Simulation summary

We ran r2SCAN on BeSiCO in Amm2, #38 (remark: doubtful: it includes the strain energy of another functional's geometry) and found that its energy relative to the I212121 order is 91.45 meV/atom.